Computed values

We ran HSE on ordered Ba₀.₇₅Sr₀.₂₅O (Pm3̄m) and found that its K_HSE06 is 79 GPa, its shear modulus calculated with the HSE06 hybrid functional is 41 GPa and its E (HSE06) is 105 GPa. When defect chalcopyrite ZnGa₂S₄ (I4̄) is calculated with HSE, the K_HSE06 is 48 GPa, the shear modulus calculated with the HSE06 hybrid functional is 30 GPa and the E (HSE06) is 75 GPa.